DFT results

Task: estimate the WC result for MgHfO3 [P4mm].
Answer: computed smallest valence-to-conduction band gap at the same k-point 2.261 eV

Q: What does MACE-MPA-0 (machine-learned potential) give for AgPt2BiO4 [I4/mmm]?
A: The Voigt–Reuss–Hill shear modulus is 38.99 GPa, the aggregate Young's modulus Y (VRH) is 107.9 GPa, the single-crystal elastic constant C11 is 170.0 GPa, the single-crystal elastic constant C12 is 140.6 GPa, the single-crystal elastic constant C13 is 102.5 GPa and the single-crystal elastic constant C33 is 411.6 GPa.

Task: estimate the SCAN result for VAlO3 [R32] ((0001)-plane biaxial strain: +1.5%).
Answer: computed VBM–CBM gap 0.00 eV

Q: What does HSE06@PBE give for Sr2BiTaO6 [Pmm2]?
A: The computed VBM–CBM gap is 2.81 eV.